{"formula": "O_i point defect near the interface of a-Al2O3 on a-InGa3Zn2O8", "case": "0.9 Å into the amorphous InGa3Zn2O8 from interface 2, bonded to 1 Al + 1 In + 1 O at charge +2, bonded to 1 Ga + 1 In + 1 Zn at charge -2", "xc": "HSE06", "remark": "one site in one model; a metastable level; the glass itself may hold the carrier; includes a wider rearrangement of the stack; the defect moves or rebonds away from this site; not converged with the cell's size; its depth differs with its charge; this method missed its lab check", "transition level above valence band of amorphous InGa3Zn2O8 (0/-1) [eV]": 2.04, "transition level below conduction band of amorphous InGa3Zn2O8 (0/-1) [eV]": 0.82, "transition level above valence band of amorphous Al2O3 (0/-1) [eV]": 1.66, "transition level below conduction band of amorphous Al2O3 (0/-1) [eV]": 3.78}
{"formula": "O vacancy with added S near the amorphous HfO2/amorphous InGa3Zn2O8 interface", "case": "0.7 Å into the amorphous InGa3Zn2O8 from interface 1", "xc": "HSE06", "remark": "one site in one model; a metastable level; includes a wider rearrangement of the stack; this method missed its lab check", "transition level above valence band of amorphous InGa3Zn2O8 (+1/0) [eV]": 1.52}